F6 Pt1 Zn1 in R-3 was studied in r2SCAN, harmonic, where its single-axis r.m.s. atomic displacement √⟨u²⟩ of F at T = 298 K (r2SCAN meta-GGA) equals 0.115 Å. Within r2SCAN+rVV10, harmonic, monoclinic LuOF (element: F) is found to have a single-axis r.m.s. atomic displacement √⟨u²⟩ of F at T = 298 K (r2SCAN meta-GGA) of 0.107 Å.